At the DFT-r2SCAN level, Ni6ZnAl [P4/mmm] shows a PDOS(E$_F$) of nickel 3d orbitals per eV per atom of Ni of 0.59, a PDOS(E$_F$) of zinc 3d orbitals per eV per atom of Zn of 0.023 and a PDOS(E$_F$) of aluminum 3p orbitals per eV per atom of Al of 0.14.
At the DFT-r2SCAN level, orthorhombic YPtSi$_2$ [Immm] shows a PDOS(E$_F$) of yttrium 4d orbitals per eV per atom of Y of 0.33, a PDOS(E$_F$) of platinum 5d orbitals per eV per atom of Pt of 0.10 and a PDOS(E$_F$) of silicon 3p orbitals per eV per atom of Si of 0.15.
According to r2SCAN+rVV10, monoclinic ordered La$_2$AsTe$_{0.5}$Se$_{0.5}$ [P2/m] has a PDOS(E$_F$) of lanthanum 5d orbitals per eV per atom of La of 0.62, a PDOS(E$_F$) of lanthanum 4f orbitals per eV per atom of La of 0.10, a PDOS(E$_F$) of arsenic 4s orbitals per eV per atom of As of 0.002, a PDOS(E$_F$) of arsenic 4p orbitals per eV per atom of As of 0.063, a PDOS(E$_F$) of tellurium 5s orbitals per eV per atom of Te of 0.002 and a PDOS(E$_F$) of tellurium 5p orbitals per eV per atom of Te of 0.069.
At the DFT-r2SCAN level, eta-Ta$_2$N$_3$ [Pnma] shows a PDOS(E$_F$) of tantalum 5d orbitals per eV per atom of Ta of 0.42 and a PDOS(E$_F$) of nitrogen 2p orbitals per eV per atom of N of 0.12.
At the DFT-r2SCAN level, tetragonal Cu$_2$FeGa [P4/mmm] shows a PDOS(E$_F$) of copper 3d orbitals per eV per atom of Cu of 0.13, a PDOS(E$_F$) of iron 3d orbitals per eV per atom of Fe of 1.37, a PDOS(E$_F$) of gallium 4s orbitals per eV per atom of Ga of 0.046 and a PDOS(E$_F$) of gallium 4p orbitals per eV per atom of Ga of 0.16.
At the DFT-r2SCAN level, orthorhombic AuSnIrS$_3$ [Cmcm] shows a PDOS(E$_F$) of gold 5d orbitals per eV per atom of Au of 0.17, a PDOS(E$_F$) of tin 5s orbitals per eV per atom of Sn of 0.053, a PDOS(E$_F$) of tin 5p orbitals per eV per atom of Sn of 0.21, a PDOS(E$_F$) of iridium 5d orbitals per eV per atom of Ir of 0.42 and a PDOS(E$_F$) of sulfur 3p orbitals per eV per atom of S of 0.26.
According to DFT-r2SCAN, monoclinic Mg$_4$Ir$_2$In$_5$ [P2/m] has a PDOS(E$_F$) of iridium 5d orbitals per eV per atom of Ir of 0.44, a PDOS(E$_F$) of indium 5s orbitals per eV per atom of In of 0.078 and a PDOS(E$_F$) of indium 5p orbitals per eV per atom of In of 0.42.
According to DFT-r2SCAN, K2UTe3O12 [R-3m] has a PDOS(E$_F$) of uranium 6d orbitals per eV per atom of U of 0.040, a PDOS(E$_F$) of uranium 5f orbitals per eV per atom of U of 0.34, a PDOS(E$_F$) of tellurium 5s orbitals per eV per atom of Te of 0.15, a PDOS(E$_F$) of tellurium 5p orbitals per eV per atom of Te of 0.016 and a PDOS(E$_F$) of oxygen 2p orbitals per eV per atom of O of 0.046.
According to DFT-r2SCAN, Cr3Si-type Nb$_3$Si has a PDOS(E$_F$) of niobium 4d orbitals per eV per atom of Nb of 1.44 and a PDOS(E$_F$) of silicon 3p orbitals per eV per atom of Si of 0.34.
According to DFT-r2SCAN, orthorhombic TbRe$_2$SiC [Cmcm] has a PDOS(E$_F$) of terbium 5d orbitals per eV per atom of Tb of 0.39, a PDOS(E$_F$) of rhenium 5d orbitals per eV per atom of Re of 0.65, a PDOS(E$_F$) of silicon 3p orbitals per eV per atom of Si of 0.18 and a PDOS(E$_F$) of carbon 2p orbitals per eV per atom of C of 0.071.
At the DFT-r2SCAN level, orthorhombic thorium digermanide (ThGe$_2$) [Cmmm] shows a PDOS(E$_F$) of thorium 6d orbitals per eV per atom of Th of 0.28, a PDOS(E$_F$) of thorium 5f orbitals per eV per atom of Th of 0.21, a PDOS(E$_F$) of germanium 4s orbitals per eV per atom of Ge of 0.023 and a PDOS(E$_F$) of germanium 4p orbitals per eV per atom of Ge of 0.19.
At the DFT-r2SCAN level, TiWCo6 [Cmmm] shows a PDOS(E$_F$) of titanium 3d orbitals per eV per atom of Ti of 0.13, a PDOS(E$_F$) of tungsten 5d orbitals per eV per atom of W of 0.11 and a PDOS(E$_F$) of cobalt 3d orbitals per eV per atom of Co of 0.60.